Computed values

| crystal | space group | system | method | Bader charge of Zr (one atom 2.1 Å from the defect's centre) [e] | Bader charge of O (one atom 2.2 Å from the defect's centre) [e] | Bader charge of Zr (one atom 2.3 Å from the defect's centre) [e] | Bader charge of O (one atom 2.5 Å from the defect's centre) [e] | Bader charge of O (one atom 2.6 Å from the defect's centre) [e] | Bader charge of O (one atom 2.7 Å from the defect's centre) [e] |
|---|---|---|---|---|---|---|---|---|---|
| monoclinic ZrO2 | P21/c | Cl on O's site next to interstitial F, charge +2, on the O site with 3 Zr at 2.05 to 2.16 Å | DFT-r2SCAN | 2.62 | -1.16 | 2.68 | -1.00 | -1.34 | -1.30 |